DFT (r2SCAN) predicts that the Zr4TiN4 (3 1 -2) surface (space group No. 12) (slab: large) has a hydrogen adsorption energy calculated with the r²SCAN functional of -0.75 eV. r2SCAN+rVV10 predicts that Ti7VN8 (space group Fm-3m) has a calculated density of 5.51 g cm⁻³, an energy relative to competing phases of 7 meV/atom, a cohesive energy (E_coh) of 6.80 eV per atom and an electronic density of states at the Fermi level N(EF) of 0.36 per eV per atom. r2SCAN+rVV10 gives the CsAlO2 (1 1 1) surface (space group No. 227) a depth of the conduction band minimum below the vacuum level in semilocal DFT of -0.78 eV and an ionization energy (IE) calculated with a semilocal XC functional of 4.61 eV. hybrid DFT (HSE06) predicts that SrCr2O4 (space group Pmmn) has an E_f of -2.58 eV per atom. DFT (r2SCAN) gives Hf8N5 (space group No. 115) a modulus of rigidity of 92 GPa and a modulus of elasticity in tension of 242 GPa. DFT (r2SCAN) gives Ti2Ta2In (space group No. 139) a total magnetic moment per atom of 0.00 Bohr magnetons per atom. r2SCAN, against HSE06's band edges gives Na on La's site in tetragonal LaVO4 (space group I41/amd) a depth of the defect's deepest level from the nearer band edge of 1.46 eV, a photon energy ħω_max at the maximum of the defect emission band of 2.41 eV and a classical energy barrier to non-radiative capture at the defect of 2.05 eV. r2SCAN+rVV10 predicts that K2NaGaAs2 (space group No. 72) has a bulk modulus B of 26 GPa.